Calculated properties

1. TaS2, free-standing 2D crystal: GGA-PBE softest optical mode frequency at q = 0 (negative if unstable) 207.5 cm⁻¹
2. SnSSe, free-standing 2D crystal, strained +2% along both in-plane axes: CHGNet 0.3.0 (machine-learned potential) softest optical mode frequency at q = 0 (negative if unstable) 103.7 cm⁻¹
3. orthorhombic Ge5Si in #44, under biaxial strain of -0.5% in the (001) plane: GGA-PBEsol softest optical mode frequency at q = 0 (negative if unstable) 74.04 cm⁻¹
4. WSSe, free-standing 2D crystal, strained +1.2% along both in-plane axes: PET-OMAD-S (machine-learned potential) softest optical mode frequency at q = 0 (negative if unstable) 195.4 cm⁻¹
5. β-Si3N4, 10 GPa: r²SCAN softest optical mode frequency at q = 0 (negative if unstable) 177.9 cm⁻¹
6. PbSiP2 in R3m: optB88-vdW softest optical mode frequency at q = 0 (negative if unstable) 64.45 cm⁻¹
7. orthorhombic BN in #42, under biaxial strain of +0.75% in the (010) plane: DFT-LDA softest optical mode frequency at q = 0 (negative if unstable) 758.5 cm⁻¹
8. tetragonal LiAlCl4 in #112: GGA-PBEsol softest optical mode frequency at q = 0 (negative if unstable) 44.22 cm⁻¹
9. tetragonal AgLiCuS2 in #119: SevenNet-0 (machine-learned potential) softest optical mode frequency at q = 0 (negative if unstable) -30.63 cm⁻¹
10. BaTiO3 in Amm2, +1.5% biaxial strain in the (001) plane, other dimensions held: GGA-PBE softest optical mode frequency at q = 0 (negative if unstable) -166.9 cm⁻¹, relative permittivity εr (electronic contribution, averaged over directions) 5.452, orientationally averaged refractive index in the long-wavelength limit 2.335 [measured: unstrained BaTiO3 (P4mm): electronic permittivity = 5.8 (from n squared); unstrained BaTiO3 (orthorhombic, Amm2): refractive index = 2.395 (at 589 nm, least principal value)]
11. monoclinic TiSiN2O in #8: SevenNet-0 (machine-learned potential) softest optical mode frequency at q = 0 (negative if unstable) 134.5 cm⁻¹
12. trigonal ordered Hg0.5Zn0.5Te in #156, +1.5% [0001] uniaxial strain, lateral dimensions fixed: PET-OMat-S (machine-learned potential) softest optical mode frequency at q = 0 (negative if unstable) 29.60 cm⁻¹